{"formula": "MgPdSn", "sg": "F4̄3m", "xc": "r²SCAN", "net spin moment [μ_B/atom]": 0.00}
{"formula": "YMg9", "sg": "R-3m", "xc": "r²SCAN", "frequency of the lowest-lying optical mode [cm⁻¹]": 35, "Y vibrational wavenumber (in phase with its own images) [cm⁻¹]": 69}
{"formula": "Y₂Ag₇O₂Br₇Cl₂", "sg": "I4/mmm", "xc": "r²SCAN", "volumetric mass density [g/cm3]": 5.92, "energy relative to the most stable decomposition products [meV per atom]": 31, "cohesive energy Ec [eV/atom]": 3.62}
{"formula": "Zn₂Ge₃O₈", "sg": "P4₃32", "xc": "r²SCAN", "ε∞ (r2SCAN)": 3.68}
{"formula": "MgZn₂As₂", "sg": "P4₂/nmc", "case": "treated as non-magnetic", "xc": "HSEsol", "average volume per atom [A^3/atom]": 20.9}
{"formula": "Ba2Sn4Te5Se", "sg": "P-3m1", "xc": "r²SCAN+rVV10", "G [GPa]": 26, "Young modulus [GPa]": 65}
{"formula": "mercury(II) bromide iodide (HgIBr)", "sg": "Cmc2₁", "xc": "r²SCAN+rVV10", "bulk elastic modulus [GPa]": 11}
{"formula": "CdZn₂TeIBr₃", "sg": "Imm2", "xc": "r²SCAN", "average volume per atom [A^3/atom]": 33.3}
{"formula": "GaSiPN4", "sg": "I212121", "xc": "HSE06", "calculated E_gap [eV]": 4.91}
{"formula": "Al2SnTe", "sg": "I-42d", "xc": "r²SCAN", "average volume per atom [A^3/atom]": 30.3}
{"formula": "PdAu₂SiSe₄", "sg": "Ibam", "case": "temperature: 300", "xc": "Boltzmann equation in r²SCAN+rVV10", "orientation-averaged phonon thermal conductivity at 300 K from r²SCAN Boltzmann transport calculations [W/m-K]": 2.12, "lowest principal lattice thermal conductivity at 300 K from the phonon Boltzmann equation with r2SCAN force constants [W/m-K]": 0.78, "highest-to-lowest directional ratio of lattice thermal conductivity κl at 300 K obtained by solving the BTE with r2SCAN force constants": 3.74, "mean relative phonon linewidth at 300 K (BTE, r2SCAN) [%]": 2.58, "ratio of coherence conductivity κc to total lattice thermal conductivity κL at 300 K (BTE with the r2SCAN functional) [%]": 3.34}
{"formula": "Ag₂CdGeS₄", "sg": "I4̄2m", "case": "temperature: 900, bands: hse06, carriers: holes, doping: 19", "xc": "phonons at Γ and the response to a field (r²SCAN)", "static permittivity entered in the AMSET transport calculation": 9.6, "effective POP energy [meV]": 30}
{"formula": "Tl2CaSe2", "sg": "R-3m", "case": "temperature: 300", "xc": "r²SCAN+rVV10", "phonon thermal conductivity along the c axis at 300 K from r2SCAN Boltzmann transport calculations [W/m-K]": 0.94}
{"formula": "FePd2", "sg": "I4/mmm", "xc": "PBEsol", "phonon-limited resistivity along the most conductive direction at 300 K [μΩ-cm]": 2.19, "average current spin polarisation with electron–phonon scattering alone [%]": 87, "magnitude of the mean phonon-limited current spin polarization [%]": 87, "highest spin polarisation of the phonon-limited conductivity along any direction [%]": 92}
{"formula": "Sn2SbAs3", "sg": "I4/mmm", "xc": "r²SCAN+rVV10", "net spin moment [μ_B/atom]": 0.00}
{"formula": "Mg5ZnSn6Sb12", "sg": "I-4", "xc": "AMSET (on HSE06's bands)", "electron mobility in the photodiode [cm2/V·s]": 782.7, "photodiode hole mobility μh [cm2/V·s]": 520.9}